Simulation summary

With SG4, we obtain for the (10-10) face of Sn2AlPd6 (P-62m) (6.1 Å film) (remark: doubtful: it includes the strain energy of another functional's geometry) a specific surface energy of 1.45 J/m^2. Calculations on the (1 0 0) face of Nb2HfSi2 (P4/mbm) (10.2 Å film) with vdW-DF-C09 (remark: doubtful: it includes the strain energy of another functional's geometry) yield a specific surface energy of 3.09 J/m^2. Calculations on the (1 0 0) face of Pd2PtHf (I4/mmm) (5.9 Å film) with r²SCAN+D3(BJ) yield a specific surface energy of 2.59 J/m^2. Calculations on the (1 0 0) face of HgGeSe (Pmn2_1) (11.6 Å film) with DFT-r2SCAN yield a specific surface energy of 0.22 J/m^2. Calculations on the (10-10) face of AlPt5 (P-62m) (8.3 Å film) with r²SCAN+SOC (remark: doubtful: it includes the strain energy of another functional's geometry) yield a specific surface energy of 2.03 J/m^2. With r²SCAN+D3(BJ)-ATM, we obtain for the (1 1 0) face of Ga2NP (Pmc2_1) (6.1 Å film) a specific surface energy of 0.90 J/m^2. Calculations on the (10-10) surface of Rb2NaRhCl6 (P-3m1) (18.0 Å film) with DFT (LDA) (remark: doubtful: it includes the strain energy of another functional's geometry) yield a specific surface energy of 0.15 J/m^2. Calculations on the (101) surface of Nb3Pd2 (I4/mmm) (8.3 Å film) with DFT-PBEsol yield a specific surface energy of 2.54 J/m^2. With SevenNet-l3i5 (machine-learned potential), we obtain for the (0001) face of PtRh2 (P-3m1) (19.9 Å film) a specific surface energy of 1.66 J/m^2. Calculations on the (100) surface of ZrNi2Cu (I4/mmm) (5.7 Å film) with DFT-PBEsol yield a specific surface energy of 2.21 J/m^2. Calculations on the (1 0 1) face of cristobalite-type GeO2 (P4_12_12) (8.2 Å film) with DFT-HSE06 yield a specific surface energy of 0.63 J/m^2. Calculations on the (1 0 0) face of Ag2Pd5La (I4/mmm) (8.3 Å film) with DFT-HSE06 (remark: doubtful: it includes the strain energy of another functional's geometry) yield a specific surface energy of 1.17 J/m^2. With DFT-HSE06, we obtain for the (10-10) face of Fe6SiGe2 (P-62m) (16.7 Å film) (remark: doubtful: it includes the strain energy of another functional's geometry) a specific surface energy of 1.22 J/m^2. With r²SCAN+D3(BJ)+SOC, we obtain for the (11-20) face of Zn2Cd3S2Te3 (R3m) (6.4 Å film) (remark: doubtful: it includes the strain energy of another functional's geometry) a specific surface energy of 0.37 J/m^2. Calculations on the (10-10) face of Al3AuLa3Si2 (P-62m) (18.7 Å film) with HISS (remark: doubtful: it includes the strain energy of another functional's geometry) yield a specific surface energy of 0.95 J/m^2. With DFT-PBEsol, we obtain for the (1 0 0) face of SnHf8 (I4/mmm) (18.9 Å film) a specific surface energy of 2.16 J/m^2. Calculations on the (0 1 0) face of AlNb5 (Cmmm) (20.4 Å film) with r²SCAN+SOC (remark: doubtful: it includes the strain energy of another functional's geometry) yield a specific surface energy of 2.55 J/m^2. With DFT-r2SCAN, we obtain for the (010) surface of Ag2V2TiS6 (C2/m) (9.9 Å film) a specific surface energy of 0.35 J/m^2. With BEEF-vdW, we obtain for the (1 1 0) face of ZnZr3N (Cmcm) (12.7 Å film) (remark: doubtful: it includes the strain energy of another functional's geometry) a specific surface energy of 2.03 J/m^2. Calculations on the (1 0 0) face of SnGaIr2Ba (P4/nmm) (4.4 Å film) with DFT-PBEsol yield a specific surface energy of 0.85 J/m^2. With DFT-HSE06, we obtain for the (1 0 0) face of NiRhLaP2 (P4/nmm) (6.1 Å film) (remark: doubtful: it includes the strain energy of another functional's geometry) a specific surface energy of 1.14 J/m^2. Calculations on the (10-11) face of Pt4Fe (R-3m) (7.1 Å film) with MACE-MPA-0 (machine-learned potential) yield a specific surface energy of 1.95 J/m^2. With PET-OMAD-S (machine-learned potential), we obtain for the (100) surface of Ag2S (P212121) (8.8 Å film) a specific surface energy of 0.20 J/m^2. With rev-vdW-DF2, we obtain for the (11-20) face of AuCaAs (P-6m2) (19.5 Å film) (remark: doubtful: it includes the strain energy of another functional's geometry) a specific surface energy of 0.91 J/m^2. With DFT-HSE06, we obtain for the (1 0 0) face of Cd2SSe (Pmmn) (5.8 Å film) (remark: doubtful: it includes the strain energy of another functional's geometry) a specific surface energy of 0.73 J/m^2. With SevenNet-l3i5 (machine-learned potential), we obtain for the (100) surface of InAl2As2Sb (I-4m2) (6.3 Å film) a specific surface energy of 0.52 J/m^2. With PET-OMat-S (machine-learned potential), we obtain for the (1 1 0) face of PtLaAs (I4_1md) (7.4 Å film) a specific surface energy of 0.86 J/m^2. Calculations on the (11-20) face of NbCrCN (R3m) (9.2 Å film) with DFT-HSE06 (remark: doubtful: it includes the strain energy of another functional's geometry) yield a specific surface energy of 3.69 J/m^2. Calculations on the (11-20) face of In2NiPt3La2 (P3m1) (6.9 Å film) with r²SCAN+rVV10 (remark: doubtful: it includes the strain energy of another functional's geometry) yield a specific surface energy of 1.34 J/m^2. Calculations on the (1 0 0) face of Cd3Mg2S3Se2 (Imm2) (8.3 Å film) with MACE-MPA-0 (machine-learned potential) yield a specific surface energy of 0.37 J/m^2. With r²SCAN+D3(BJ), we obtain for the (0 0 1) face of Pt2Ta (Pnma) (4.3 Å film) a specific surface energy of 2.59 J/m^2. With BEEF-vdW, we obtain for the (1 1 0) face of In5TiZr4 (P4/mmm) (8.7 Å film) (remark: doubtful: it includes the strain energy of another functional's geometry) a specific surface energy of 1.24 J/m^2.